{"compound": "Pd2AuCuSn4", "system": "(10-10) film, thickness ≈ 11 Å, In substituted for the outermost Sn", "method": "PBEsol", "mean distance to the nearest neighbour [Å]": 2.660, "height between the outermost atoms [Å]": 9.255, "distance from a replaced site to the nearest atom of the rest of the film [Å]": 2.627}
{"compound": "CaTiIr2Ge(100) slab", "space_group": "I-4m2", "system": "d_slab = 4.0 Å", "method": "r2SCAN", "mean distance to the nearest neighbour [Å]": 2.512, "distance between the film's outermost nuclei [Å]": 2.117, "shortest distance between two atoms [Å]": 2.393}
{"compound": "AuAg4Zn4(110) slab", "space_group": "I4/mmm", "system": "d_slab = 6.2 Å", "method": "PBEsol", "mean distance to the nearest neighbour [Å]": 2.698, "distance between the film's outermost nuclei [Å]": 3.982, "shortest distance between two atoms [Å]": 2.688}
{"compound": "Y3C(010) slab", "space_group": "Immm", "system": "d_slab = 9.9 Å", "method": "r2SCAN", "mean distance to the nearest neighbour [Å]": 2.410, "distance between the film's outermost nuclei [Å]": 7.493, "shortest distance between two atoms [Å]": 2.305}
{"compound": "LaYNi4Sn2(11-20) slab", "space_group": "P-6m2", "system": "d_slab = 8.7 Å", "method": "r2SCAN", "mean distance to the nearest neighbour [Å]": 2.589, "distance between the film's outermost nuclei [Å]": 6.811, "shortest distance between two atoms [Å]": 2.511}
{"compound": "Y2RuNi(110) slab", "space_group": "Fm-3m", "system": "d_slab = 4.7 Å", "method": "r2SCAN", "mean distance to the nearest neighbour [Å]": 2.670, "distance between the film's outermost nuclei [Å]": 2.642, "shortest distance between two atoms [Å]": 2.667}
{"compound": "PbS(11-20) slab", "space_group": "P63/mmc", "system": "d_slab = 8.1 Å", "method": "PBEsol", "mean distance to the nearest neighbour [Å]": 2.752, "distance between the film's outermost nuclei [Å]": 5.948, "shortest distance between two atoms [Å]": 2.741}
{"compound": "FeRhPdZn(110) slab", "space_group": "F-43m", "system": "d_slab = 4.2 Å", "method": "r2SCAN", "mean distance to the nearest neighbour [Å]": 2.512, "distance between the film's outermost nuclei [Å]": 2.419, "shortest distance between two atoms [Å]": 2.460}
{"compound": "SrGaN(100) slab", "space_group": "P4/nmm", "system": "d_slab = 7.5 Å", "method": "r2SCAN", "mean distance to the nearest neighbour [Å]": 2.034, "distance between the film's outermost nuclei [Å]": 5.914, "shortest distance between two atoms [Å]": 1.795}
{"compound": "Ti4VPd3(110) slab", "space_group": "P4/mmm", "system": "d_slab = 6.1 Å", "method": "r2SCAN", "mean distance to the nearest neighbour [Å]": 2.617, "distance between the film's outermost nuclei [Å]": 4.344, "shortest distance between two atoms [Å]": 2.515}
{"compound": "Mg6Pd5Sn(010) slab", "space_group": "Immm", "system": "d_slab = 10.0 Å", "method": "r2SCAN", "mean distance to the nearest neighbour [Å]": 2.700, "distance between the film's outermost nuclei [Å]": 9.703, "shortest distance between two atoms [Å]": 2.629}
{"compound": "perovskite LuGaO3(001) slab", "system": "d_slab = 10.3 Å", "method": "HSE06", "mean distance to the nearest neighbour [Å]": 2.001, "distance between the film's outermost nuclei [Å]": 9.437, "shortest distance between two atoms [Å]": 1.901}
{"compound": "3R-WS2", "space_group": "R3m", "system": "sheet, 3 layers", "method": "r2SCAN+D3(BJ)", "mean distance to the nearest neighbour [Å]": 2.406, "height between the outermost atoms [Å]": 15.55, "mean spacing of the layers [Å]": 6.212}
{"compound": "KAcSeTe", "space_group": "R3m", "system": "(11-20) surface, 9.3 Å film", "method": "HSE06", "mean distance to the nearest neighbour [Å]": 3.121, "distance between the film's outermost nuclei [Å]": 7.438, "shortest distance between two atoms [Å]": 2.953}
{"compound": "ZrNb2Mo(110) slab", "space_group": "P4/mmm", "system": "d_slab = 6.8 Å", "method": "r2SCAN", "mean distance to the nearest neighbour [Å]": 2.763, "distance between the film's outermost nuclei [Å]": 4.664, "shortest distance between two atoms [Å]": 2.660}
{"compound": "Rb2PdCl3I(110) slab", "space_group": "Amm2", "system": "d_slab = 10.3 Å", "method": "HSE06", "mean distance to the nearest neighbour [Å]": 2.619, "distance between the film's outermost nuclei [Å]": 9.945, "shortest distance between two atoms [Å]": 2.308}
{"compound": "TiNbC2(110) slab", "space_group": "P4/mmm", "system": "d_slab = 8.8 Å", "method": "r2SCAN", "mean distance to the nearest neighbour [Å]": 2.132, "distance between the film's outermost nuclei [Å]": 6.708, "shortest distance between two atoms [Å]": 2.046}
{"compound": "La2Pd2SiAs(11-20) slab", "space_group": "P-6m2", "system": "d_slab = 10.7 Å", "method": "r2SCAN", "mean distance to the nearest neighbour [Å]": 2.663, "distance between the film's outermost nuclei [Å]": 9.048, "shortest distance between two atoms [Å]": 2.411}
{"compound": "IrCo8(001) slab", "space_group": "I4/mmm", "system": "d_slab = 5.3 Å", "method": "PBEsol", "mean distance to the nearest neighbour [Å]": 2.418, "distance between the film's outermost nuclei [Å]": 3.686, "shortest distance between two atoms [Å]": 2.403}
{"compound": "Ba4Sr3Ca2", "space_group": "C2/m", "system": "(010) surface, 13.3 Å film", "method": "r2SCAN", "mean distance to the nearest neighbour [Å]": 4.035, "distance between the film's outermost nuclei [Å]": 10.37, "shortest distance between two atoms [Å]": 3.907}
{"compound": "MnTeMoO6", "space_group": "P21212", "system": "sheet, 1 layer thick", "method": "r2SCAN+rVV10", "remark": "not the ground state", "mean distance to the nearest neighbour [Å]": 1.849, "height between the outermost atoms [Å]": 7.633, "lattice constant a [Å]": 5.060, "lattice constant b [Å]": 5.298}
{"compound": "In3GaAl2N6", "space_group": "C2", "system": "(100) surface, 14.9 Å film", "method": "HSE06", "mean distance to the nearest neighbour [Å]": 1.937, "distance between the film's outermost nuclei [Å]": 13.44, "shortest distance between two atoms [Å]": 1.792}
{"compound": "Ni3Si4(001) slab", "space_group": "C2/m", "system": "d_slab = 17.9 Å", "method": "r2SCAN", "mean distance to the nearest neighbour [Å]": 2.285, "distance between the film's outermost nuclei [Å]": 16.34, "shortest distance between two atoms [Å]": 2.208}
{"compound": "Ag2CrO2", "system": "(10-10) film, thickness ≈ 10 Å, Na substituted for the outermost Ag", "method": "PBEsol", "mean distance to the nearest neighbour [Å]": 2.033, "height between the outermost atoms [Å]": 9.416, "distance from a replaced site to the nearest atom of the rest of the film [Å]": 2.186}
{"compound": "CuZrF6(001) slab", "space_group": "C2/m", "system": "d_slab = 4.1 Å", "method": "r2SCAN", "mean distance to the nearest neighbour [Å]": 1.898, "distance between the film's outermost nuclei [Å]": 3.798, "shortest distance between two atoms [Å]": 1.876}
{"compound": "Sc3Si(010) slab", "space_group": "Pnma", "system": "d_slab = 12.6 Å", "method": "r2SCAN", "mean distance to the nearest neighbour [Å]": 2.717, "distance between the film's outermost nuclei [Å]": 11.54, "shortest distance between two atoms [Å]": 2.678}
{"compound": "Fe3Pt2Ni(110) slab", "space_group": "P4/mmm", "system": "d_slab = 3.7 Å", "method": "PBEsol", "mean distance to the nearest neighbour [Å]": 2.452, "distance between the film's outermost nuclei [Å]": 1.895, "shortest distance between two atoms [Å]": 2.339}
{"compound": "Hf3Se2", "space_group": "I4/mmm", "system": "sheet, 1 layer thick", "method": "r2SCAN+D3(BJ)", "mean distance to the nearest neighbour [Å]": 2.749, "height between the outermost atoms [Å]": 5.730, "lattice constant a [Å]": 3.533}
{"compound": "La3RhPt2In3(10-10) slab", "space_group": "P-62m", "system": "d_slab = 13.3 Å", "method": "r2SCAN", "mean distance to the nearest neighbour [Å]": 2.862, "distance between the film's outermost nuclei [Å]": 11.74, "shortest distance between two atoms [Å]": 2.744}
{"compound": "Cd2HgS3(100) slab", "space_group": "Cmc21", "system": "d_slab = 12.4 Å", "method": "HSE06", "mean distance to the nearest neighbour [Å]": 2.502, "distance between the film's outermost nuclei [Å]": 10.79, "shortest distance between two atoms [Å]": 2.462}
{"compound": "AgZn2BO4", "space_group": "I-42m", "system": "(100) surface, 9.5 Å film", "method": "r2SCAN", "mean distance to the nearest neighbour [Å]": 1.703, "distance between the film's outermost nuclei [Å]": 8.759, "shortest distance between two atoms [Å]": 1.431}
{"compound": "Ga2SbS4(100) slab", "space_group": "I4/m", "system": "d_slab = 7.2 Å", "method": "r2SCAN", "mean distance to the nearest neighbour [Å]": 2.305, "distance between the film's outermost nuclei [Å]": 6.194, "shortest distance between two atoms [Å]": 2.229}